PBE gives HfTaC2 (P2/m) (+1.2% uniaxial strain along [100]) a lattice parameter a of 5.655 Å, a unit-cell edge length b of 3.217 Å, a lattice constant c of 7.866 Å, a mass per unit volume of 13.35 g/cm^3, a mean NN distance of 2.269 Å and a minimum first-shell coordination distance d_min of Hf of 2.293 Å. In the lab, unstrained Ta0.5Hf0.5C (alloy, rock salt, Fm-3m) shows a density of 13.6 g/cm³ (X-ray diffraction).

PBE predicts that ScZrMn₁₂P₇ (Pm) has a lattice parameter a of 9.159 Å, a unit-cell edge length b of 3.550 Å, a lattice constant c of 9.166 Å and a lattice angle β of the conventional cell of 119.7 degrees.

PBE gives a 2D sheet of MoReSe₄ (uniaxially strained by +2.25% along a shortest lattice vector) a lattice parameter a of 3.318 Å, a unit-cell edge length b of 5.756 Å, a mean NN distance of 2.523 Å, a thickness excluding van der Waals radii of 3.527 Å, a minimum first-shell coordination distance d_min of Mo of 2.548 Å and a maximum first-shell bond length around molybdenum of 2.597 Å.

LDA predicts that SrNbO₃ (P4/mbm) ([001] axis strained uniaxially by +0.8%) has a lattice parameter a of 5.590 Å, a lattice constant c of 4.043 Å, a mass per unit volume of 6.008 g/cm^3, a mean NN distance of 2.129 Å, a minimum first-shell coordination distance d_min of Nb of 1.999 Å and a maximum first-shell bond length around niobium of 2.021 Å.

PBE+U gives In₄Cr₃FeO₈ (R3̄m) a lattice parameter a of 6.116 Å and a lattice constant c of 19.80 Å.

rVV10 predicts that LuNbZr2H6 (Amm2) (at 1.5 GPa) has a lattice parameter a of 5.880 Å, a unit-cell edge length b of 3.056 Å, a lattice constant c of 11.96 Å, a mass per unit volume of 7.056 g/cm^3, a mean NN distance of 1.989 Å and an average Lu-site bond length (6 nearest neighbors) of 2.142 Å.

r2SCAN gives Y₃ScCu₄ (Im3̄m) (-0.5% isotropic strain within the (111) plane) a lattice parameter a of 6.806 Å, a mass per unit volume of 5.960 g/cm^3, a mean NN distance of 2.941 Å, a minimum first-shell coordination distance d_min of Sc of 2.941 Å, a maximum first-shell bond length around scandium of 2.965 Å and a strain perpendicular to the (111) plane of 0.407 %.

PBEsol gives Cs₂TiCl₃Br₃ (R3m) (at 3 GPa) a lattice parameter a of 7.022 Å, a lattice constant c of 17.10 Å, a mass per unit volume of 4.502 g/cm^3 and a mean NN distance of 2.636 Å.

r2SCAN predicts that CSiO4 (I41md) has a lattice parameter a of 5.486 Å, a lattice constant c of 7.544 Å, a mass per unit volume of 3.046 g/cm^3, a mean NN distance of 1.411 Å, a minimum first-shell coordination distance d_min of C of 1.160 Å and a maximum first-shell bond length around carbon of 1.160 Å.

PBE predicts that In5P4As (R3m) (+3% biaxial strain in the (0001) plane) has a lattice parameter a of 4.373 Å, a lattice constant c of 51.19 Å, a mass per unit volume of 4.542 g/cm^3, a mean NN distance of 2.602 Å, a minimum first-shell coordination distance d_min of In of 2.585 Å and a maximum first-shell bond length around indium of 2.678 Å.

PBE gives a 2D sheet of GaS (gallium monosulfide) a lattice parameter a of 3.642 Å, a mean NN distance of 2.371 Å, a thickness excluding van der Waals radii of 4.671 Å, a minimum first-shell coordination distance d_min of Ga of 2.371 Å and a maximum first-shell bond length around gallium of 2.479 Å.

PBEsol gives Co2NiAg (P3m1) (-1% uniaxial strain along [0001]) a lattice parameter a of 2.581 Å, a lattice constant c of 16.67 Å, a mass per unit volume of 9.822 g/cm^3, a mean NN distance of 2.464 Å, a minimum first-shell coordination distance d_min of Ag of 2.581 Å and a maximum first-shell bond length around silver of 2.724 Å.